compound  space group  method  result
rhombohedral Sr2LiKCl6  R3, #146  r²SCAN+rVV10  minimum Li–Cl interatomic distance 2.66 angstrom; minimum Sr–Cl interatomic distance 2.84 angstrom; minimum K–Cl interatomic distance 2.96 angstrom
Sr2Ni2ZrS5  C2/m  DFT (r2SCAN)  minimum Ni–S interatomic distance 2.24 angstrom; minimum Zr–S interatomic distance 2.61 angstrom; minimum Sr–S interatomic distance 2.95 angstrom
tetragonal Pt9CoMg2  P4/mmm, #123  DFT (r2SCAN)  minimum Co–Pt interatomic distance 2.73 angstrom; minimum Pt–Pt interatomic distance 2.73 angstrom; minimum Mg–Pt interatomic distance 2.76 angstrom
CaLaCuGaO5  Cm  DFT (r2SCAN)  minimum Ga–O interatomic distance 1.81 angstrom; minimum Cu–O interatomic distance 1.91 angstrom; minimum Ca–O interatomic distance 2.33 angstrom; minimum La–O interatomic distance 2.43 angstrom
Rh8GeSb2  Immm  DFT (r2SCAN)  minimum Rh–Ge interatomic distance 2.55 angstrom; minimum Rh–Rh interatomic distance 2.63 angstrom; minimum Rh–Sb interatomic distance 2.71 angstrom
TlMgPuBr6  P-31c  r²SCAN+U  minimum Mg–Br interatomic distance 2.69 angstrom; minimum Pu–Br interatomic distance 2.89 angstrom; minimum Tl–Br interatomic distance 3.33 angstrom
Ti2RuIn  P4/mmm  DFT (r2SCAN)  minimum Ti–Ru interatomic distance 2.63 angstrom; minimum In–In interatomic distance 3.03 angstrom
BaPt2Au4  I4/mmm  DFT (r2SCAN)  minimum Pt–Pt interatomic distance 2.77 angstrom; minimum Au–Au interatomic distance 2.78 angstrom; minimum Ba–Au interatomic distance 3.04 angstrom
trigonal GaFeTeO6  P-31c, #163  r²SCAN+U  minimum Te–O interatomic distance 1.93 angstrom; minimum Ga–O interatomic distance 1.97 angstrom; minimum Fe–O interatomic distance 2.07 angstrom
monoclinic C6H24B2CrN2  C2/c, #15  r²SCAN+rVV10  minimum H–C interatomic distance 1.09 angstrom; minimum H–B interatomic distance 1.21 angstrom; minimum N–C interatomic distance 1.48 angstrom; minimum H–Cr interatomic distance 1.89 angstrom
tetragonal GaZnRh2  P4/mmm, #123  DFT (r2SCAN)  minimum Rh–Ga interatomic distance 2.59 angstrom; minimum Rh–Zn interatomic distance 2.59 angstrom
Cs3K(NO3)2  P-3m1  DFT (r2SCAN)  minimum N–O interatomic distance 1.34 angstrom; minimum K–O interatomic distance 2.74 angstrom; minimum Cs–O interatomic distance 3.10 angstrom